Sr2CaPd4Sb3 (space group P-4m2), (112) surface, ending in Sb over Pd / DFT (r2SCAN) / mean in-plane tensile surface stress: 0.4 N/m
RbSb2(PO4)(SO4)2 (space group #2), (010)-oriented surface, terminated by a half layer of O, with a half layer of O and OS beneath / DFT (r2SCAN) / mean in-plane tensile surface stress: 0.3 N/m
Ca2MgPt2 (space group Immm), (011) surface, ending in Ca over Pt / DFT (r2SCAN) / mean in-plane tensile surface stress: 0.8 N/m
shandite Rh3Sn2S2, (0001)-oriented surface, terminated by a half layer of Sn, with S beneath / DFT (r2SCAN) / mean in-plane tensile surface stress: 1.6 N/m
Y4AsTe2Se (space group #10), (001)-oriented surface, terminated by a half layer of Te, with 2 Y beneath / r2SCAN+rVV10 / mean in-plane tensile surface stress: 1.3 N/m
bcc Ca, (211)-oriented surface, terminated by a half layer of Ca, with Ca beneath / DFT (r2SCAN) / mean in-plane tensile surface stress: -0.1 N/m
Cu2MnGeS4 (space group Pmn21), (120) surface, ending in CuS over MnS and S / DFT (r2SCAN) / mean in-plane tensile surface stress: -0.1 N/m
AlTi4N3 (space group #194), (10-10)-oriented surface, AlTi2N2-terminated, with Ti4N2 beneath / DFT (r2SCAN) / mean in-plane tensile surface stress: 0.4 N/m
SrFe2P2 (space group I4/mmm), (101) surface, ending in half a plane of Sr over Fe / DFT (r2SCAN) / mean in-plane tensile surface stress: -0.3 N/m
TiTaC2 (space group #166), (10-11)-oriented surface, terminated by a half layer of Ti, with C beneath / DFT (r2SCAN) / mean in-plane tensile surface stress: 0.3 N/m
MnFeGa (space group #62), (101)-oriented surface, Ga-terminated, with Mn beneath / DFT (r2SCAN) / mean in-plane tensile surface stress: 1.8 N/m
CaCuAs (space group #194), (0001)-oriented surface, terminated by a half layer of Ca, with CuAs beneath / DFT (r2SCAN) (remark: The ionisation energy lies outside the usual range, so it may be wrong) / mean in-plane tensile surface stress: 0.0 N/m
NdNiGe3 (space group #65), (010)-oriented surface, terminated by 2 Ge, with Ni beneath / DFT (r2SCAN) / mean in-plane tensile surface stress: 1.3 N/m
ScTi9N9 (space group #2), (001)-oriented surface, terminated by a half layer of N, with 2 Ti beneath / DFT (r2SCAN) / mean in-plane tensile surface stress: 0.8 N/m
FeCoSn2 (space group #10), (100)-oriented surface, terminated by a half layer of Fe, with Co beneath / DFT (r2SCAN) / mean in-plane tensile surface stress: 1.4 N/m
ErGa (space group #63), (110)-oriented surface, Er-terminated, with Ga beneath / DFT (r2SCAN) / mean in-plane tensile surface stress: 0.0 N/m
MgPtAu2O4 (space group P2/m), (11-1) surface, ending in 2 O over MgPtAu2 / DFT (r2SCAN) / mean in-plane tensile surface stress: 1.8 N/m
murchisite (Cr5S6), (2-1-14)-oriented surface, terminated by 3 S, with 5 Cr beneath / DFT (r2SCAN) / mean in-plane tensile surface stress: 1.6 N/m
monoclinic AgO, (111)-oriented surface, O-terminated, with 2 Ag beneath / DFT (r2SCAN) / mean in-plane tensile surface stress: 1.3 N/m
LaRh2B2C (space group I4/mmm), (101) surface, ending in half a plane of La over Rh / DFT (r2SCAN) / mean in-plane tensile surface stress: 1.8 N/m
B33 HfPt, (021)-oriented surface, Pt-terminated, with Hf beneath / DFT (r2SCAN) / mean in-plane tensile surface stress: 0.6 N/m
Pd5Ge (space group #12), (110)-oriented surface, Pd-terminated, with Pd and Pd beneath / DFT (r2SCAN) / mean in-plane tensile surface stress: 1.5 N/m
NaLuP2S6 (space group #2), (101)-oriented surface, S-terminated, with S and S beneath / DFT (r2SCAN) / mean in-plane tensile surface stress: 0.3 N/m
ScInS2 (space group #166), (10-110)-oriented surface, S-terminated, with ScIn beneath / DFT (r2SCAN) / mean in-plane tensile surface stress: 0.4 N/m